Relaxed structures from a DFT study of Au on Si's site at the 90° Shockley partial in Si (Fd-3m)

They can include metastable forms and reference structures, such as a clean host or a free molecule. Learned potentials proposed many of the starting structures, and made any amorphous part.

The defect in the dipole's cell (AuSi575, charge -1), relaxed in r2SCAN:
576
Lattice="18.8433 -18.9121 -0.0004 21.0148 18.9121 -0.0003 0 0 15.3992" pbc="T T T"
Si 23.082 -12.995 0.046
Si 18.673 -12.2 0.045
Si 25.255 -12.16 0.032
Si 11.934 -9.847 0.041
Si 18.642 -9.84 0
Si 14.172 -9.045 0.006
Si 26.248 9.047 0.027
Si 28.49 9.849 0.047
Si 15.161 12.172 0.028
Si 17.334 13.009 0.042
Si 21.005 -16.158 0.114
Si 16.556 -15.347 0.105
Si 16.458 -12.988 0.057
Si 7.458 -6.664 0.078
Si 9.692 -5.792 0.062
Si 9.688 -3.376 0.078
Si 31.774 -2.886 0.126
Si 5.054 -2.761 0.129
Si 35.359 2.759 0.117
Si 8.645 2.891 0.128
Si 30.731 3.381 0.07
Si 4.338 3.564 0.108
Si 30.722 5.797 0.051
Si 32.952 6.666 0.058
Si 21.788 9.801 0.057
Si 21.742 12.17 0.115
Si 23.952 12.975 0.089
Si 23.859 15.339 0.122
Si 17.235 15.36 0.103
Si 19.416 16.157 0.13
Si 37.941 -0.396 0.213
Si 2.475 0.394 0.213
Si 4.732 -0.403 0.274
Si 35.685 0.403 0.27
Si 31.333 -0.607 0.534
Si 9.085 0.612 0.538
Si 29.062 -0.619 1.419
Si 11.357 0.626 1.421
Si 15.743 -0.395 1.681
Si 22.416 -0.382 1.74
Si 18.006 0.396 1.74
Si 24.681 0.402 1.68
Si 26.37 -5.926 1.833
Si 26.432 -3.588 1.793
Si 13.147 -3.472 1.824
Si 19.901 -3.537 1.818
Si 28.646 -2.901 1.778
Si 15.448 -2.739 1.813
Si 22.137 -2.731 1.805
Si 18.285 2.743 1.799
Si 24.978 2.746 1.807
Si 11.775 2.907 1.777
Si 20.52 3.546 1.806
Si 27.279 3.48 1.819
Si 13.988 3.594 1.79
Si 14.051 5.932 1.826
Si 20.635 5.899 1.84
Si 22.897 6.597 1.81
Si 16.253 6.705 1.844
Si 18.375 9.862 1.839
Si 15.297 -9.836 1.935
Si 21.948 -9.844 1.915
Si 28.517 -9.799 1.854
Si 17.528 -9.052 1.919
Si 24.143 -9.037 1.901
Si 30.735 -6.787 1.851
Si 17.56 -6.688 1.874
Si 24.164 -6.693 1.857
Si 13.083 -5.852 1.883
Si 19.793 -5.897 1.861
Si 27.344 5.859 1.878
Si 9.686 6.796 1.851
Si 22.884 8.899 1.945
Si 16.209 9.047 1.856
Si 11.9 9.808 1.851
Si 17.694 -16.142 2.037
Si 19.891 -15.349 2.029
Si 13.093 -13.014 1.989
Si 19.787 -12.993 1.976
Si 15.32 -12.207 1.975
Si 21.984 -12.199 1.964
Si 10.818 -9.024 1.966
Si 10.825 -6.62 1.97
Si 32.912 -5.98 1.961
Si 6.279 -5.913 2.011
Si 32.854 -3.648 2.038
Si 6.228 -3.534 2.041
Si 34.983 -2.755 2.041
Si 8.451 -2.661 2.04
Si 31.96 2.66 2.032
Si 5.436 2.763 2.043
Si 34.181 3.526 2.028
Si 7.565 3.657 2.04
Si 7.507 5.989 1.964
Si 29.601 6.629 1.964
Si 29.617 9.034 1.968
Si 25.084 9.793 1.96
Si 18.422 12.213 1.959
Si 25.059 12.174 2.018
Si 20.521 15.337 2.049
Si 1.403 -0.413 2.131
Si 39.013 0.41 2.129
Si 20.632 12.971 2.058
Si 22.719 16.134 2.055
Si 34.616 -0.409 2.218
Si 5.799 0.415 2.221
Si 8.079 -0.319 2.398
Si 32.337 0.323 2.394
Si 12.375 -0.305 3.415
Si 28.05 0.313 3.414
Si 25.756 -0.398 3.581
Si 14.669 0.41 3.581
Si 29.649 -3.748 3.729
Si 16.553 -3.535 3.744
Si 23.203 -3.527 3.734
Si 18.814 -2.745 3.739
Si 25.426 -2.741 3.71
Si 12.022 -2.645 3.741
Si 19.085 -0.394 3.671
Si 21.341 0.417 3.671
Si 28.401 2.655 3.738
Si 15.002 2.753 3.706
Si 21.614 2.769 3.73
Si 23.88 3.546 3.742
Si 17.222 3.553 3.723
Si 10.773 3.757 3.728
Si 19.549 6.765 3.742
Si 19.525 9.131 3.684
Si 18.64 -9.84 3.849
Si 25.225 -9.826 3.83
Si 27.421 -9.051 3.782
Si 20.854 -9.047 3.835
Si 14.198 -6.664 3.812
Si 20.885 -6.688 3.791
Si 27.424 -6.731 3.763
Si 29.643 -6.053 3.765
Si 16.452 -5.898 3.794
Si 23.099 -5.884 3.777
Si 17.344 5.911 3.757
Si 23.981 5.905 3.781
Si 10.782 6.062 3.764
Si 13 6.741 3.757
Si 26.235 6.672 3.808
Si 12.998 9.062 3.78
Si 15.192 9.838 3.82
Au 21.795 9.855 3.843
Si 16.457 -12.987 3.906
Si 23.083 -12.993 3.895
Si 18.672 -12.2 3.895
Si 25.255 -12.16 3.883
Si 11.934 -9.845 3.891
Si 14.172 -9.045 3.855
Si 7.47 -6.66 3.919
Si 9.7 -5.789 3.907
Si 9.693 -3.373 3.925
Si 30.73 3.382 3.92
Si 30.722 5.798 3.902
Si 32.952 6.668 3.908
Si 26.269 9.052 3.865
Si 28.503 9.853 3.892
Si 15.163 12.172 3.882
Si 17.334 13.009 3.896
Si 21.005 -16.154 3.961
Si 16.555 -15.347 3.954
Si 31.775 -2.885 3.977
Si 5.053 -2.759 3.977
Si 35.357 2.762 3.967
Si 8.647 2.895 3.977
Si 4.338 3.566 3.957
Si 23.911 12.961 3.953
Si 23.857 15.333 3.971
Si 17.235 15.36 3.958
Si 19.412 16.169 3.975
Si 4.732 -0.4 4.123
Si 37.938 -0.388 4.06
Si 2.475 0.401 4.058
Si 35.682 0.407 4.12
Si 21.667 12.231 4.054
Si 31.333 -0.607 4.385
Si 9.088 0.616 4.385
Si 29.063 -0.619 5.27
Si 11.361 0.63 5.269
Si 15.75 -0.387 5.53
Si 24.681 0.404 5.531
Si 26.432 -3.588 5.643
Si 28.647 -2.901 5.628
Si 22.416 -0.381 5.589
Si 18.013 0.413 5.587
Si 18.299 2.767 5.643
Si 11.78 2.912 5.626
Si 13.995 3.602 5.638
Si 20.533 3.598 5.646
Si 28.519 -9.8 5.705
Si 30.736 -6.787 5.702
Si 17.56 -6.688 5.723
Si 24.164 -6.693 5.707
Si 13.085 -5.85 5.733
Si 19.792 -5.896 5.711
Si 26.369 -5.926 5.684
Si 13.15 -3.469 5.673
Si 19.901 -3.537 5.667
Si 15.451 -2.734 5.663
Si 22.137 -2.73 5.654
Si 24.979 2.748 5.66
Si 27.279 3.483 5.671
Si 14.066 5.942 5.674
Si 27.346 5.863 5.731
Si 20.654 5.972 5.665
Si 16.274 6.717 5.687
Si 9.687 6.796 5.701
Si 22.893 6.774 5.689
Si 16.303 9.063 5.731
Si 23.044 9.146 5.749
Si 11.901 9.808 5.703
Si 18.509 9.87 5.689
Si 13.093 -13.012 5.839
Si 19.787 -12.993 5.826
Si 15.32 -12.206 5.825
Si 21.984 -12.198 5.814
Si 15.297 -9.835 5.785
Si 21.947 -9.844 5.765
Si 17.527 -9.051 5.769
Si 10.821 -9.023 5.818
Si 24.142 -9.037 5.75
Si 10.827 -6.618 5.819
Si 32.914 -5.98 5.814
Si 7.508 5.99 5.813
Si 29.602 6.63 5.816
Si 29.619 9.035 5.822
Si 25.237 9.851 5.843
Si 18.434 12.222 5.817
Si 25.116 12.219 5.847
Si 17.693 -16.141 5.888
Si 19.891 -15.349 5.879
Si 6.321 -5.881 5.852
Si 32.855 -3.648 5.89
Si 6.246 -3.511 5.886
Si 34.983 -2.753 5.894
Si 8.465 -2.646 5.888
Si 31.96 2.661 5.883
Si 5.437 2.766 5.892
Si 34.179 3.529 5.877
Si 7.566 3.658 5.89
Si 20.601 13.096 5.908
Si 20.508 15.424 5.926
Si 22.727 16.156 5.899
Si 1.408 -0.396 5.98
Si 39.01 0.411 5.982
Si 34.618 -0.406 6.07
Si 5.803 0.419 6.069
Si 8.085 -0.309 6.247
Si 32.337 0.324 6.245
Si 12.378 -0.3 7.264
Si 28.05 0.314 7.264
Si 25.756 -0.398 7.43
Si 14.672 0.414 7.43
Si 19.086 -0.389 7.518
Si 21.34 0.427 7.514
Si 27.421 -9.052 7.631
Si 20.884 -6.688 7.64
Si 27.425 -6.733 7.612
Si 29.643 -6.053 7.615
Si 16.453 -5.897 7.643
Si 23.098 -5.884 7.627
Si 29.65 -3.748 7.579
Si 16.553 -3.533 7.593
Si 23.202 -3.527 7.582
Si 18.815 -2.742 7.586
Si 25.425 -2.74 7.559
Si 12.026 -2.641 7.591
Si 28.402 2.655 7.588
Si 15.006 2.758 7.554
Si 21.611 2.783 7.569
Si 17.229 3.554 7.573
Si 23.876 3.564 7.582
Si 10.775 3.758 7.578
Si 17.341 5.912 7.608
Si 23.974 5.933 7.615
Si 10.785 6.063 7.612
Si 13.005 6.742 7.605
Si 19.557 6.724 7.608
Si 13.008 9.062 7.626
Si 19.609 9.084 7.621
Si 23.083 -12.993 7.745
Si 18.672 -12.2 7.745
Si 25.255 -12.16 7.732
Si 11.935 -9.845 7.744
Si 18.639 -9.84 7.698
Si 25.224 -9.826 7.68
Si 14.173 -9.044 7.706
Si 20.852 -9.047 7.684
Si 14.199 -6.663 7.662
Si 26.238 6.68 7.662
Si 15.206 9.838 7.663
Si 21.837 9.869 7.656
Si 15.164 12.172 7.735
Si 17.335 13.006 7.746
Si 21.005 -16.151 7.813
Si 16.555 -15.346 7.805
Si 16.457 -12.987 7.756
Si 7.481 -6.652 7.771
Si 9.709 -5.783 7.76
Si 9.697 -3.367 7.776
Si 31.775 -2.886 7.827
Si 5.066 -2.747 7.825
Si 35.355 2.768 7.817
Si 8.649 2.898 7.827
Si 30.731 3.383 7.771
Si 4.339 3.567 7.807
Si 30.723 5.799 7.753
Si 32.953 6.668 7.76
Si 26.324 9.058 7.751
Si 28.542 9.861 7.768
Si 21.752 12.227 7.772
Si 23.972 13.002 7.774
Si 17.236 15.36 7.81
Si 23.869 15.361 7.815
Si 19.4 16.201 7.849
Si 37.932 -0.366 7.924
Si 2.479 0.405 7.911
Si 4.738 -0.391 7.973
Si 35.676 0.416 7.974
Si 31.334 -0.608 8.235
Si 9.09 0.62 8.237
Si 29.064 -0.62 9.118
Si 11.362 0.63 9.12
Si 15.747 -0.389 9.38
Si 22.415 -0.376 9.433
Si 18.01 0.404 9.438
Si 24.679 0.409 9.376
Si 26.369 -5.929 9.531
Si 26.433 -3.593 9.489
Si 13.15 -3.469 9.524
Si 19.901 -3.535 9.515
Si 28.645 -2.901 9.477
Si 15.451 -2.735 9.513
Si 22.136 -2.727 9.501
Si 18.291 2.755 9.495
Si 24.975 2.756 9.502
Si 11.781 2.912 9.476
Si 27.279 3.483 9.521
Si 13.996 3.601 9.488
Si 20.528 3.565 9.503
Si 14.062 5.94 9.525
Si 20.637 5.925 9.535
Si 16.269 6.71 9.54
Si 9.688 6.796 9.549
Si 11.905 9.807 9.548
Si 15.298 -9.835 9.636
Si 21.945 -9.844 9.613
Si 28.521 -9.8 9.553
Si 17.529 -9.051 9.619
Si 24.139 -9.038 9.598
Si 30.735 -6.789 9.553
Si 17.56 -6.687 9.573
Si 24.162 -6.694 9.556
Si 19.792 -5.895 9.56
Si 13.087 -5.85 9.584
Si 27.344 5.862 9.581
Si 22.873 6.714 9.552
Si 16.299 9.055 9.579
Si 22.901 9.079 9.61
Si 25.14 9.848 9.647
Si 18.503 9.858 9.567
Si 17.695 -16.135 9.742
Si 19.893 -15.346 9.73
Si 13.095 -13.011 9.691
Si 19.787 -12.991 9.676
Si 15.321 -12.205 9.676
Si 21.984 -12.198 9.663
Si 10.834 -9.022 9.679
Si 10.831 -6.617 9.673
Si 32.913 -5.981 9.665
Si 6.318 -5.887 9.702
Si 32.853 -3.649 9.741
Si 6.243 -3.514 9.737
Si 34.981 -2.756 9.743
Si 8.464 -2.648 9.739
Si 31.962 2.661 9.732
Si 5.438 2.767 9.743
Si 34.181 3.53 9.73
Si 7.566 3.66 9.74
Si 7.509 5.991 9.663
Si 29.604 6.631 9.668
Si 29.639 9.036 9.688
Si 18.443 12.211 9.66
Si 25.106 12.219 9.693
Si 20.642 13.005 9.706
Si 20.529 15.363 9.746
Si 22.728 16.152 9.748
Si 1.407 -0.399 9.829
Si 39.015 0.42 9.838
Si 34.616 -0.409 9.921
Si 5.804 0.421 9.922
Si 8.085 -0.31 10.097
Si 32.336 0.323 10.096
Si 12.375 -0.303 11.115
Si 28.051 0.311 11.111
Si 25.758 -0.406 11.269
Si 14.669 0.409 11.28
Si 29.647 -3.748 11.428
Si 16.553 -3.534 11.444
Si 23.201 -3.527 11.429
Si 18.814 -2.745 11.437
Si 25.426 -2.746 11.403
Si 12.023 -2.645 11.442
Si 19.084 -0.394 11.369
Si 21.34 0.415 11.367
Si 28.404 2.652 11.435
Si 15.001 2.753 11.405
Si 21.611 2.766 11.426
Si 17.224 3.545 11.425
Si 23.874 3.55 11.434
Si 10.774 3.757 11.428
Si 18.64 -9.84 11.549
Si 25.219 -9.826 11.527
Si 27.413 -9.052 11.475
Si 20.854 -9.047 11.534
Si 14.199 -6.663 11.514
Si 20.884 -6.688 11.489
Si 27.422 -6.732 11.462
Si 29.64 -6.053 11.464
Si 16.453 -5.897 11.494
Si 23.098 -5.884 11.475
Si 17.329 5.902 11.463
Si 23.971 5.916 11.475
Si 10.782 6.062 11.462
Si 13.001 6.74 11.455
Si 19.545 6.705 11.47
Si 26.228 6.677 11.509
Si 13.006 9.061 11.472
Si 19.575 9.065 11.505
Si 15.207 9.835 11.511
Si 16.458 -12.985 11.607
Si 23.082 -12.994 11.595
Si 18.673 -12.2 11.595
Si 25.254 -12.16 11.582
Si 11.945 -9.845 11.599
Si 14.179 -9.044 11.56
Si 7.472 -6.656 11.622
Si 9.703 -5.787 11.61
Si 9.693 -3.371 11.627
Si 30.733 3.381 11.62
Si 30.725 5.797 11.602
Si 32.955 6.668 11.61
Si 26.253 9.058 11.572
Si 21.795 9.847 11.555
Si 28.496 9.857 11.599
Si 15.17 12.169 11.582
Si 21.749 12.207 11.63
Si 17.344 13 11.595
Si 23.966 12.992 11.627
Si 21.006 -16.154 11.664
Si 16.556 -15.344 11.657
Si 31.771 -2.884 11.676
Si 5.062 -2.753 11.676
Si 35.36 2.76 11.666
Si 8.648 2.896 11.677
Si 4.338 3.565 11.658
Si 17.24 15.354 11.656
Si 23.865 15.353 11.666
Si 19.42 16.155 11.682
Si 4.736 -0.396 11.822
Si 37.944 -0.397 11.764
Si 2.478 0.4 11.761
Si 35.687 0.404 11.821
Si 31.331 -0.606 12.085
Si 9.088 0.617 12.087
Si 29.061 -0.62 12.969
Si 11.359 0.628 12.97
Si 15.744 -0.393 13.231
Si 24.685 0.388 13.216
Si 26.43 -3.588 13.341
Si 28.645 -2.901 13.327
Si 22.417 -0.386 13.284
Si 18.007 0.398 13.289
Si 18.287 2.747 13.348
Si 24.985 2.725 13.338
Si 11.777 2.909 13.327
Si 13.991 3.597 13.339
Si 28.508 -9.8 13.395
Si 24.141 -9.037 13.449
Si 30.734 -6.787 13.398
Si 17.561 -6.688 13.424
Si 24.162 -6.693 13.406
Si 13.081 -5.852 13.435
Si 19.793 -5.897 13.41
Si 26.368 -5.926 13.382
Si 13.147 -3.472 13.375
Si 19.901 -3.538 13.366
Si 15.448 -2.739 13.363
Si 22.137 -2.734 13.352
Si 27.28 3.478 13.365
Si 20.524 3.552 13.356
Si 14.054 5.935 13.376
Si 20.631 5.911 13.393
Si 27.346 5.86 13.425
Si 16.26 6.704 13.394
Si 22.868 6.694 13.41
Si 9.684 6.795 13.399
Si 16.279 9.049 13.435
Si 11.886 9.808 13.385
Si 18.478 9.85 13.44
Si 13.096 -13.015 13.54
Si 19.787 -12.994 13.526
Si 15.321 -12.205 13.526
Si 21.984 -12.199 13.514
Si 15.302 -9.835 13.488
Si 21.946 -9.844 13.464
Si 17.531 -9.051 13.47
Si 10.817 -9.024 13.519
Si 10.822 -6.619 13.524
Si 32.912 -5.979 13.509
Si 7.506 5.989 13.512
Si 29.602 6.629 13.513
Si 29.612 9.034 13.522
Si 22.886 9.058 13.489
Si 25.122 9.836 13.506
Si 18.438 12.205 13.517
Si 17.694 -16.144 13.588
Si 19.892 -15.351 13.58
Si 6.308 -5.895 13.554
Si 32.853 -3.647 13.586
Si 6.236 -3.521 13.589
Si 34.983 -2.755 13.588
Si 8.458 -2.654 13.589
Si 31.961 2.66 13.582
Si 5.436 2.764 13.593
Si 34.183 3.525 13.578
Si 7.565 3.657 13.59
Si 25.095 12.208 13.551
Si 20.643 12.98 13.578
Si 20.53 15.342 13.602
Si 22.726 16.141 13.602
Si 1.406 -0.408 13.68
Si 39.013 0.408 13.682
Si 34.617 -0.409 13.767
Si 5.8 0.416 13.772
Si 8.082 -0.315 13.946
Si 32.337 0.323 13.944
Si 12.371 -0.306 14.965
Si 28.049 0.313 14.963
Si 25.755 -0.398 15.127
Si 14.666 0.406 15.131
Si 19.083 -0.398 15.22
Si 21.339 0.407 15.216
Si 27.421 -9.051 15.33
Si 20.885 -6.688 15.34
Si 27.423 -6.731 15.311
Si 29.642 -6.053 15.313
Si 16.452 -5.899 15.343
Si 23.099 -5.884 15.327
Si 29.649 -3.748 15.278
Si 16.552 -3.536 15.294
Si 23.202 -3.527 15.283
Si 18.813 -2.749 15.287
Si 25.425 -2.741 15.259
Si 12.019 -2.647 15.292
Si 14.998 2.749 15.256
Si 28.402 2.654 15.286
Si 21.611 2.755 15.276
Si 17.22 3.54 15.277
Si 23.886 3.504 15.263
Si 10.771 3.754 15.278
Si 23.996 5.848 15.293
Si 17.322 5.896 15.315
Si 10.777 6.059 15.312
Si 12.995 6.739 15.305
Si 19.537 6.696 15.323
Si 12.97 9.059 15.31
Si 15.154 9.838 15.342
Si 25.224 -9.826 15.379
Si 20.855 -9.047 15.385
Si 14.198 -6.665 15.362
Si 26.232 6.665 15.353
Si 19.557 9.055 15.365
